formula  space group  theory  bulk elastic modulus [GPa]
Nb2TeSe3I4  Cm, No. 8  r2SCAN+rVV10  22
Rh2WO6  I4/m, No. 87  r2SCAN meta-GGA  119
Zr3MoN4  Pm-3m, No. 221  r2SCAN meta-GGA  258
Ga3RhO6  R-3, No. 148  r2SCAN meta-GGA  235
C54 TiGe2  Fddd  r2SCAN meta-GGA  122
Nb2ZnC  P63/mmc  r2SCAN meta-GGA  174
Hf2Ru5Ga2  P3m1, No. 156  r2SCAN meta-GGA  220
Pb7LaGdTh7Cl48  P3, No. 143  r2SCAN+rVV10  20